## ordered GeS0.5Te0.5 (space group Pm, monoclinic), bismuth substituting for tellurium, under -1% of biaxial strain in the (001) plane (on the ordered crystal's own axes), 1 in 8
GGA-PBE results
theoretical gap between filled and empty levels: 0.000 eV

## Ta2C, (11-20)-cut slab, about 8 Å thick
r²SCAN results
work function: 3.82 eV

## chalcopyrite InAgTe2
r²SCAN results
theoretical smallest direct gap: 0.424 eV
measured: smallest direct gap 1.12 eV (300 K, absorption)

## ordered Sn0.5Ge0.5Se0.5Te0.5 (space group Pmc21, orthorhombic), 2D sheet, 2 layers
rev-vdW-DF2 results
theoretical smallest direct gap: 0.915 eV

## ordered RuGe0.5Si0.5 (space group P4/mmm, tetragonal)
PET-OMat-S (machine-learned potential) results
volume: 13.3 Å³/atom

## SiWN2 (space group P3m1, trigonal), (11-20)-oriented surface, 5.8 Å film
MACE-MPA-0 (machine-learned potential) results
surface energy: 1.83 J/m2

## SnInPd (space group P3m1, trigonal), (11-20)-oriented surface, 3.4 Å film
MACE-MPA-0 (machine-learned potential) results
surface energy: 0.56 J/m2

## hcp Ni (space group P63/mmc), (10-10) surface, 6.5 Å film
EAM (force field) results
surface energy: 1.86 J/m2
measured: Ni (Fm-3m): mean surface energy 1.94 J/m² (at melting point, in vacuum, zero creep)

## NbZr2Sr3O9 (space group P-3m1, trigonal)
SevenNet-l3i5 (machine-learned potential) results
remark: doubtful: the cell and its end members may not have kept one structure
energy of mixing from SrNbO3 and SrZrO3 in the Pm-3m structure: 22.59 meV/atom

## Ti3NbN4 (space group Cmmm), C substituting for N (next to 1 Nb and 5 Ti), 25% C
r²SCAN results
density of states within about 0.4 eV of the Fermi level: 0.354 states/eV per atom

## MnP-type PdSi (space group Pnma, orthorhombic), (010)-oriented surface, 6.9 Å film
r²SCAN results
density of states within about 0.2 eV of the Fermi level: 0.391 states/eV per atom

## ordered CuCl0.5I0.5 (space group Pmc21, orthorhombic), (010)-oriented surface, 7.0 Å film
PET-OMAD-S (machine-learned potential) results
surface energy: 0.00 J/m2

## ordered RuGa0.5Al0.5 (space group P4/mmm, tetragonal), (110)-oriented surface, 6.3 Å film
WC results
density of states within about 0.2 eV of the Fermi level: 0.997 states/eV per atom

## HgZn2Mg3O6 (space group C2, monoclinic), (100)-oriented surface, 14.7 Å film
GGA-PBEsol results
mean distance to the nearest neighbour: 1.964 Å
distance between the film's outermost nuclei: 13.65 Å
shortest distance between two atoms: 1.852 Å

## In2AlNP2 (space group P3m1), (11-20) surface, 5.8 Å film
GGA-PBEsol results
ionization energy: 5.16 eV

## MnCoF4 (space group Cmm2), neutral Mn vacancy, 24-atom cell
GGA-PBE results
mean outward shift of the defect site's first shell of neighbours: 0.184 Å
largest shift of a host atom: 0.361 Å